Computed values

r²SCAN gives In on Si's site at the Si core of the basal 30° Shockley partial in SiC (space group P63mc) (4H polytype, Burgers vector 1/3⟨1-100⟩, line along ⟨11-20⟩, glide plane (0001), core structure: glide set, with its core atoms paired along the line, one defect per 12.3 Å of line) a d_NN(In), bulk, q = -1 of 2.12 Å and a Lowdin charge of In, bulk defect in charge state -1 of 0.66 e.
r2SCAN+rVV10 gives the reaction [C2H3O2]* + Hf(NEtMe)4 → NEtMe* + [C2H3O2]Hf(NEtMe)3* (Hf(NEtMe)4 = tetrakis(ethylmethylamido)hafnium) at a full inhibitor layer of acetic acid (bound by AcOH → C2H3O2* + ½ H2; 6.7 per nm²), less one molecule per cell, on bare Cu(111) (1.48 nm² cell) (remark: not checked against measurements; an unconfirmed saddle) a ΔE_TS (vs. separated reactants) of 0.79 eV and an E_a from the adsorbed state of 1.57 eV.